LiCo2Ge in Fm-3m, (110) surface / PET-MAD / MLIP molecular adsorption energy of NH3 (MLIP-relaxed structures): -0.55 eV